a-MoO3 surface (4.1 OH nm⁻²) representing the native oxide of molybdenum, reaction O-[C3H9Si]* + MoCl5 → O-MoCl4* + [C3H9Si]Cl at a full inhibitor layer of (dimethylamino)trimethylsilane (bound by SiMe3(NMe2) + H* → SiC3H9* + C2H7N; 2.7 per nm²), 1.46 nm² cell
functional: rev-vdW-DF2//r2SCAN+rVV10
remark: not checked against measurements; an unconfirmed saddle; one patch of a glass that a learned potential made
ΔETS (vs. separated reactants): 2.12 eV
activation barrier from the adsorbed state: 2.72 eV

Ru(0001), with a quarter layer of O in hcp hollows (2×2), bis(ethylcyclopentadienyl)ruthenium adsorbed on a full inhibitor layer of (dimethylamino)trimethylsilane (bound by SiMe3(NMe2) → SiC3H9* + C2H6N*; 1.1 per nm²), less one molecule per cell,, 1.76 nm² cell, gas at 10 Pa
functional: transition-state theory on rev-vdW-DF2//r2SCAN+rVV10
remark: not checked against measurements; with estimated vibrations
common logarithm of the fraction of sites occupied by the intact molecule at equilibrium at 250 °C, disregarding reactions: -0.9

bare Si-Co-Si-terminated CoSi2(111) surface, inhibitor layer of aniline (bound by aniline → C6H6N* + H*), 1.10 nm² cell
functional: r2SCAN+rVV10
remark: this method missed its lab check on layers' densities and losses
saturation density of molecules, until sites are exhausted or further molecules bind over 0.6 eV more weakly than the first: 3.6 molecules per nm²

aminated monoclinic HfO2(001), with 3.8 bridging NH2 and 3.8 bridging OH per nm², MoO2Cl2 adsorbed on a full inhibitor layer of aniline (bound by aniline + NH2* → C6H6N* + NH3; 3.8 per nm²), 1.06 nm² cell
functional: transition-state theory on HSE06-D3(BJ)//r2SCAN+rVV10
remark: not checked against measurements; the slab has a lower form; with estimated vibrations
Arrhenius Ea for molecular desorption at 400 °C: 0.58 eV
log10[k_des,mol (s⁻¹)] at 250 °C: 10.8
log10[k_des,mol (s⁻¹)] at 400 °C: 12.1
log10[k_des,mol (s⁻¹)] at 550 °C: 12.9

Si0.5Ge0.5(100) with Si-OH and Ge-H on every dimer, zigzagging between the two sides of the row, reaction O-H* + MoCl5 → O-MoCl4* + HCl, 1.22 nm² cell
functional: HSE06-D3(BJ)//r2SCAN+rVV10
remark: r2SCAN+rVV10 missed its lab check on barriers; one random arrangement of the alloy
ΔETS (vs. separated reactants): -1.12 eV

amorphous SiO2 surface with an OH density of 4.1 nm⁻², reaction O-[C3H9Si]* + Cu(dmap)2 → O-Cu(dmap)* + [C3H9Si]dmap (Cu(dmap)2 = bis(1-dimethylamino-2-propoxo)copper) at a full inhibitor layer of (dimethylamino)trimethylsilane (bound by SiMe3(NMe2) + H* → SiC3H9* + C2H7N; 2.8 per nm²), 1.45 nm² cell, gas at 10 Pa
functional: transition-state theory on r2SCAN+rVV10
remark: not checked against measurements; an unconfirmed saddle; crowded by its periodic images; one patch of a glass that a learned potential made; the slab has a lower form; with estimated vibrations
log10 of the pre-exponential factor for the reaction from the adsorbed state in s⁻¹ at 250 °C: 9.9
log10 of the forward rate constant from the adsorbed state (s⁻¹) at 250 °C: -13.4

amorphous WO3 with 4.1 OH/nm² (model of the native oxide on W), reaction C6H11* + H2 → C6H12 + H* at a full inhibitor layer of 3-hexyne (bound by hexyne + H* → C6H11*; 2.7 per nm²), 1.46 nm² cell, gas at 10 Pa
functional: transition-state theory on rev-vdW-DF2//r2SCAN+rVV10
remark: r2SCAN+rVV10 missed its lab check on layers' densities and losses; an approximate top, which may be no true saddle; one patch of a glass that a learned potential made; the loss may only thin the layer; with estimated vibrations
log10 of the net rate per site in s⁻¹ at 150 °C, for this reaction in the absence of competing ones: -28.2
log10 of the net rate per site in s⁻¹ at 250 °C, for this reaction in the absence of competing ones: -22.1
log10 of the net rate per site in s⁻¹ at 350 °C, for this reaction in the absence of competing ones: -18.0
log10 of the net rate per site in s⁻¹ at 450 °C, for this reaction in the absence of competing ones: -14.9

bare Co(0001) surface, reaction C2H3O2* → C2H3O* + O* at a full inhibitor layer of acetic acid (bound by AcOH → C2H3O2* + ½ H2; 6.8 per nm²), 1.47 nm² cell
functional: transition-state theory on r2SCAN+rVV10
remark: this method missed its lab check on layers' densities and losses; faster ways of decomposing weren't searched; other bonds change too; the product can fall back, so it assumes a further step that takes 1 s; the products may lie far above their lowest places; with estimated vibrations
log10 of the net rate per site in s⁻¹ at 150 °C, for this reaction in the absence of competing ones: -12.2
log10 of the net rate per site in s⁻¹ at 250 °C, for this reaction in the absence of competing ones: -9.9
log10 of the net rate per site in s⁻¹ at 350 °C, for this reaction in the absence of competing ones: -8.4
log10 of the net rate per site in s⁻¹ at 450 °C, for this reaction in the absence of competing ones: -7.2

bare W(110) surface, reaction [C6H5O]* + Hf(NMe2)4 → NMe2* + [C6H5O]Hf(NMe2)3* (Hf(NMe2)4 = tetrakis(dimethylamido)hafnium) at a full inhibitor layer of phenol (bound by phenol → C6H5O* + ½ H2; 2.7 per nm²), 1.48 nm² cell, gas at 10 Pa
functional: transition-state theory on optB88-vdW//r2SCAN+rVV10
remark: not checked against measurements; an unconfirmed saddle; with estimated vibrations
log10 of the forward rate constant from the adsorbed state (s⁻¹) at 250 °C: -3.8

disordered RuO2 layer on Ru(0001), with 3.8 OH per nm² (a model of ruthenium's native oxide), reaction C3H9OSi* + H2O → C3H10OSi + OH* at a full inhibitor layer of (dimethylamino)trimethylsilane (bound by SiMe3(NMe2) + H* → SiC3H9* + C2H7N; 2.5 per nm²), 1.57 nm² cell
functional: r2SCAN+rVV10
remark: one patch of a glass that a learned potential made
H–O separation at the saddle point for the bond that forms: 1.12 Å
dTS(O–H) of the bond cleaved in the reaction: 1.36 Å
shorter of the two scissile oxygen–ruthenium bond distances at the transition state: 2.15 Å
longer of the two scissile O–Ru bond lengths in the TS geometry: 2.89 Å
lower bound for the imaginary normal-mode frequency of the first-order saddle point: 449 cm-1
zero-point correction to the TS energy referenced to the separated reactants: 0.03 eV

bare Cu(111) surface, reaction Ru(EtCp)2 → C14H17Ru* + H* (by C-H scission; Ru(EtCp)2 = bis(ethylcyclopentadienyl)ruthenium) at a full inhibitor layer of imidazole (bound by imidazole → C3H3N2* + ½ H2; 6.1 per nm²), less one molecule per cell,, 1.48 nm² cell
functional: r2SCAN+rVV10
qB(reacting Cu, TS) from Bader charge analysis: 0.15 e
qB(reacting C, TS) from Bader charge analysis: -0.17 e
qB(reacting H, TS) from Bader charge analysis: -0.08 e

Co native oxide surface model: wurtzite CoO(0001), 5.7 OH/nm², all bridging, bis(acetylacetonato)dicarbonylruthenium adsorbed, 1.40 nm² cell
functional: transition-state theory on optB88-vdW//r2SCAN+rVV10
remark: not checked against measurements; a lower, reacted state exists; this method nearly closes the oxide's gap
Arrhenius Ea for molecular desorption at 250 °C: 1.01 eV
log10[k_des,mol (s⁻¹)] at 150 °C: 6.8
log10[k_des,mol (s⁻¹)] at 250 °C: 9.1
log10[k_des,mol (s⁻¹)] at 350 °C: 10.6
log10[k_des,mol (s⁻¹)] at 450 °C: 11.7